Computed values

Pca2_1 Hf$_{0.5}$Zr$_{0.5}$O$_2$ (111) slab in vacuum (5 cation layers), polar axis c, Hf and Zr in alternate planes, with 1 × (3 O replaced by 2 N) on each face per 45 Å² cell by r2SCAN+rVV10 (remark: not checked against measurements; includes the effect of the field from its faces' net charge) => excess stress per face along the cell's 7.14 Å edge (positive if tensile) 3.74 N/m, excess stress per face perpendicular to the cell's 7.14 Å edge (positive if tensile) 1.45 N/m, magnitude of the shear excess stress per face along the cell's 7.14 Å edge 0.12 N/m